Calculated properties

| compound | space group | system | theory | remark | result |
|---|---|---|---|---|---|
| Fe14MnSi | Cmmm, No. 65 | iron self-interstitial | r2SCAN | with one Mn atom pushed out of its site | relaxation volume of one Fe interstitial 18.6 Å3 |
| CuAg2SbTe4(114) | I-42m, No. 121 | - | r2SCAN+rVV10 | - | specific surface energy 0.42 J/m^2 |
| Ir3Ni7(11-2) | C2/m, No. 12 | - | r2SCAN | - | specific surface energy 2.09 J/m^2 |
| Sc2IrGa8 | P4/mmm | (101) surface | r2SCAN | - | E_vac − E_F 4.12 eV |
| CrLiSi2O6 | C2/c, No. 15 | - | r2SCAN+U | - | E_f -2.85 eV per atom |
| thiogallate-type cadmium thioaluminate(100) | - | - | r2SCAN | - | specific surface energy 0.66 J/m^2 |
| InTi2N | P63/mmc, No. 194 | - | r2SCAN | - | shear modulus of elasticity 97 GPa; modulus of elasticity 239 GPa |
| Fe6Ga | R-3m | - | r2SCAN | - | density ρ 8.06 g/cm^3; decomposition energy (negative if stable) 5 meV/atom; cohesive energy (E_coh) 4.48 eV per atom; density of states at the Fermi level 0.44 per eV per atom |
| MoNb2B2 | P4/mbm, No. 127 | - | PBEsol | - | magnetization M 0.00 μ_B/atom |
| NiMoP2 | P63/mmc, No. 194 | - | r2SCAN | - | magnetization M 0.00 μ_B/atom |
| AlGaZnSe4(121) | I-4, No. 82 | - | r2SCAN | - | specific surface energy 0.56 J/m^2 |
| Sn6NiBa2 | P-3m1, No. 164 | - | r2SCAN | - | density ρ 6.60 g/cm^3; decomposition energy (negative if stable) 40 meV/atom; cohesive energy (E_coh) 3.61 eV per atom; density of states at the Fermi level 0.38 per eV per atom |
| HfAg6F12 | R-3, No. 148 | neutral vacant silver site, Ag-rich | r2SCAN+rVV10 | - | ΔE_f 1.14 eV |
| Mn3BaO6 | C2/m, No. 12 | - | r2SCAN | - | atomic volume 12.6 Å3/atom |
| Mo2Ta2C3 | C2/m, No. 12 | dilute-limit Ge incorporation | r2SCAN | - | solution energy of Ge 3.14 eV; ΔH_sol(Ge) at saturation 3.53 eV; lattice volume change per dissolved germanium atom 8.4 Å3 |
| SnTb4Se3 | I4/mmm, No. 139 | - | r2SCAN+rVV10 | - | density ρ 8.09 g/cm^3; decomposition energy (negative if stable) -10 meV/atom; density of states at the Fermi level 0.32 per eV per atom |